Computed values

At the HSE06, as a correction to r2SCAN+rVV10 level, the TlAsO<sub>2</sub>(010) surface [Cc] (remark: a learned potential puts a cut that couldn't be used 0.06 J/m² lower) shows a HSE06 ionisation potential (IP) for the lowest-energy facet of 5.89 eV and an E<sub>vac</sub> − E<sub>C</sub> (HSE06) of 2.69 eV.

At the HSE06, as a correction to r2SCAN+rVV10 level, the Pb<sub>2</sub>MgTeO<sub>6</sub>(110) surface [Fm-3m] (remark: about 0.4 eV less on a face of like energy; the crystal distorts in a learned potential) shows a HSE06 ionisation potential (IP) for the lowest-energy facet of 6.91 eV and an E<sub>vac</sub> − E<sub>C</sub> (HSE06) of 2.69 eV.

According to HSE06, as a correction to r2SCAN+rVV10, the (11-20) surface of AlSiCN [P3m1] has a HSE06 ionisation potential (IP) for the lowest-energy facet of 6.20 eV and an E<sub>vac</sub> − E<sub>C</sub> (HSE06) of 1.77 eV.

According to HSE06, as a correction to r2SCAN+rVV10, the Pt<sub>4</sub>Te<sub>3</sub>I<sub>4</sub>(011) surface [P-1] has a HSE06 ionisation potential (IP) for the lowest-energy facet of 5.66 eV and an E<sub>vac</sub> − E<sub>C</sub> (HSE06) of 4.56 eV.

According to HSE06, as a correction to r2SCAN+rVV10, the NaLaMgTeO<sub>6</sub>(001) surface [P2<sub>1</sub>/m] (remark: the crystal distorts in a learned potential) has a HSE06 ionisation potential (IP) for the lowest-energy facet of 7.08 eV and an E<sub>vac</sub> − E<sub>C</sub> (HSE06) of 1.95 eV.

According to HSE06, as a correction to r2SCAN+rVV10, the MgCdSn<sub>2</sub>P<sub>4</sub>(110) surface [I-4] (remark: about 0.5 eV less on a face of like energy) has a HSE06 ionisation potential (IP) for the lowest-energy facet of 5.73 eV and an E<sub>vac</sub> − E<sub>C</sub> (HSE06) of 3.81 eV.

At the HSE06, as a correction to r2SCAN+rVV10 level, the (010) surface of AgCdAlTe3 [Cm] shows a HSE06 ionisation potential (IP) for the lowest-energy facet of 5.23 eV and an E<sub>vac</sub> − E<sub>C</sub> (HSE06) of 3.78 eV.

According to HSE06, as a correction to r2SCAN+rVV10, the Ag<sub>2</sub>HgGeTe<sub>3</sub>Se(11-2) surface [Cm] has a HSE06 ionisation potential (IP) for the lowest-energy facet of 5.26 eV and an E<sub>vac</sub> − E<sub>C</sub> (HSE06) of 4.65 eV.

According to HSE06, as a correction to r2SCAN+rVV10, the YWB<sub>4</sub>(211) surface [Pbam] (remark: about 0.6 eV less on a face of like energy) has a HSE06 ionisation potential (IP) for the lowest-energy facet of 4.42 eV and an E<sub>vac</sub> − E<sub>C</sub> (HSE06) of 4.01 eV.

According to HSE06, as a correction to r2SCAN+rVV10, the (100) surface of PbTeO3 [P41] has a HSE06 ionisation potential (IP) for the lowest-energy facet of 6.15 eV and an E<sub>vac</sub> − E<sub>C</sub> (HSE06) of 2.39 eV.

At the HSE06, as a correction to r2SCAN+rVV10 level, the SrAu<sub>2</sub>SnSe<sub>4</sub>(001) surface [I222] (remark: the crystal distorts in a learned potential) shows a HSE06 ionisation potential (IP) for the lowest-energy facet of 5.65 eV and an E<sub>vac</sub> − E<sub>C</sub> (HSE06) of 4.45 eV.

At the HSE06, as a correction to r2SCAN+rVV10 level, the ZnInAsTe(11-20) surface [R3m] shows a HSE06 ionisation potential (IP) for the lowest-energy facet of 5.39 eV and an E<sub>vac</sub> − E<sub>C</sub> (HSE06) of 4.25 eV.

At the HSE06, as a correction to r2SCAN+rVV10 level, the (010) surface of Li2ZnSnS4 [Pc] shows a HSE06 ionisation potential (IP) for the lowest-energy facet of 6.93 eV and an E<sub>vac</sub> − E<sub>C</sub> (HSE06) of 3.54 eV.

At the HSE06, as a correction to r2SCAN+rVV10 level, the Ag<sub>2</sub>HgGeTe<sub>2</sub>Se<sub>2</sub>(100) surface [C2] shows a HSE06 ionisation potential (IP) for the lowest-energy facet of 5.11 eV and an E<sub>vac</sub> − E<sub>C</sub> (HSE06) of 4.46 eV.

At the HSE06, as a correction to r2SCAN+rVV10 level, the AgAl<sub>3</sub>As<sub>2</sub>Se<sub>2</sub>(001) surface [P-4m2] shows a HSE06 ionisation potential (IP) for the lowest-energy facet of 5.31 eV and an E<sub>vac</sub> − E<sub>C</sub> (HSE06) of 3.14 eV.

According to HSE06, as a correction to r2SCAN+rVV10, the (110) surface of Tl2CdSnTe4 [I-42m] (remark: about 1.0 eV more on a face of like energy) has a HSE06 ionisation potential (IP) for the lowest-energy facet of 4.04 eV and an E<sub>vac</sub> − E<sub>C</sub> (HSE06) of 3.60 eV.